Calculated properties

anti-CdCl2-type cesium oxide, +2.4% biaxial strain in the (0001) plane by DFT (LDA) -> strain energy E_s 3.870 meV atom⁻¹, avg. in-plane stress (+ = tension) 0.810 GPa
δ-AuSn in P63/mmc, no. 194, -2% uniaxial strain along [11-20] by DFT-r2SCAN (remark: doubtful) -> strain energy E_s 0.538 meV atom⁻¹
EuO in Fm-3m, +1% uniaxial strain along [111], other dimensions held by MACE-MPA-0 (machine-learned potential) -> strain energy E_s 0.909 meV atom⁻¹, uniaxial tensile stress (negative in compression) 1.758 GPa
CdAgCu in Imma, no. 74, +1% biaxial strain in the (010) plane by MACE-MPA-0 (machine-learned potential) -> strain energy E_s 1.080 meV atom⁻¹, avg. in-plane stress (+ = tension) 0.989 GPa
Pb4SSeTe2 in C2/m, no. 12, +1.5% uniaxial strain along [100], other dimensions held by GFN1-xTB (tight binding) -> strain energy E_s 2.506 meV atom⁻¹, uniaxial tensile stress (negative in compression) 1.960 GPa
Si3C5 in P-43m, no. 215, -0.75% biaxial strain in the (001) plane by SevenNet-l3i5 (machine-learned potential) -> strain energy E_s 1.321 meV atom⁻¹, avg. in-plane stress (+ = tension) -3.026 GPa
NbO2 in C2/m, +1.2% biaxial strain in the (100) plane by DFT-r2SCAN -> strain energy E_s 2.629 meV atom⁻¹, avg. in-plane stress (+ = tension) 2.838 GPa
Fe2Co3Pt in Cmmm, -3% biaxial strain in the (001) plane by EAM (force field) -> strain energy E_s 9.825 meV atom⁻¹, avg. in-plane stress (+ = tension) -4.014 GPa
Al2PAs in R3m, no. 160, +1.2% biaxial strain in the (0001) plane by PBE+D3(BJ) -> strain energy E_s 3.377 meV atom⁻¹, avg. in-plane stress (+ = tension) 2.055 GPa
YRu3Si2 in P6/mmm, no. 191, +3% biaxial strain in the (10-10) plane, other dimensions held by PET-MAD-S 1.6 (machine-learned potential) -> strain energy E_s 38.29 meV atom⁻¹, avg. in-plane stress (+ = tension) 12.25 GPa
GePbCSn in P3m1, no. 156, +1.5% biaxial strain in the (0001) plane by RPBE -> strain energy E_s 3.658 meV atom⁻¹, avg. in-plane stress (+ = tension) 1.511 GPa
Pb2SnTiO6 in P4mm, -3% uniaxial strain along [100] by PET-OMAD-S (machine-learned potential) -> strain energy E_s 7.333 meV atom⁻¹, uniaxial tensile stress (negative in compression) -5.888 GPa